Sr2BiAlTe5 (Cmc21) by r2SCAN+rVV10 → mean Bader basin volume (Sr) 20.9 Å³, mean Bader basin volume (Bi) 26.3 Å³, mean Bader basin volume (Al) 8.6 Å³, mean Bader basin volume (Te) 45.1 Å³
SnReF6 (Fm-3m, no. 225) by DFT (r2SCAN) → mean Bader basin volume (Sn) 20.3 Å³, mean Bader basin volume (Re) 11.8 Å³, mean Bader basin volume (F) 16.8 Å³
NaCaBiO3 (C2/c, no. 15) by DFT (r2SCAN) → mean Bader basin volume (Na) 8.1 Å³, mean Bader basin volume (Ca) 11.7 Å³, mean Bader basin volume (Bi) 18.3 Å³, mean Bader basin volume (O) 16.0 Å³
NaTlHg2Cl8 (P-1) by r2SCAN+rVV10 → mean Bader basin volume (Na) 9.3 Å³, mean Bader basin volume (Tl) 18.2 Å³, mean Bader basin volume (Hg) 21.6 Å³, mean Bader basin volume (Cl) 31.0 Å³
Ra2YCr3O8 (P4/mmm, no. 123) by r2SCAN+U → mean Bader basin volume (Ra) 22.8 Å³, mean Bader basin volume (Y) 12.3 Å³, mean Bader basin volume (Cr) 8.6 Å³, mean Bader basin volume (O) 12.3 Å³
ErCr2Si2 (I4/mmm, no. 139) by DFT (r2SCAN) → mean Bader basin volume (Er) 15.6 Å³, mean Bader basin volume (Cr) 13.2 Å³, mean Bader basin volume (Si) 20.5 Å³
CrAl5 (R-3c) by DFT (r2SCAN) → mean Bader basin volume (Cr) 15.7 Å³, mean Bader basin volume (Al) 14.6 Å³
Zr6C2N (P-31m, no. 162) by DFT (r2SCAN) → mean Bader basin volume (Zr) 18.6 Å³, mean Bader basin volume (C) 14.8 Å³, mean Bader basin volume (N) 12.6 Å³
Li4CuMn3(PO4)4 (Pm) by r2SCAN+U → mean Bader basin volume (Li) 3.2 Å³, mean Bader basin volume (Cu) 9.8 Å³, mean Bader basin volume (Mn) 10.3 Å³, mean Bader basin volume (P) 2.8 Å³, mean Bader basin volume (O) 14.5 Å³
Ca3Ni3Si2 (Pnma, no. 62) by DFT (r2SCAN) → mean Bader basin volume (Ca) 21.8 Å³, mean Bader basin volume (Ni) 16.9 Å³, mean Bader basin volume (Si) 23.4 Å³
ZrPd2Ag (Pmmn, no. 59) by DFT (r2SCAN) → mean Bader basin volume (Zr) 13.2 Å³, mean Bader basin volume (Pd) 18.4 Å³, mean Bader basin volume (Ag) 17.0 Å³
C13H13BrN2O5 (P21, no. 4) by r2SCAN+rVV10 → mean Bader basin volume (C) 9.0 Å³, mean Bader basin volume (H) 5.8 Å³, mean Bader basin volume (O) 15.3 Å³, mean Bader basin volume (N) 11.5 Å³, mean Bader basin volume (Br) 35.5 Å³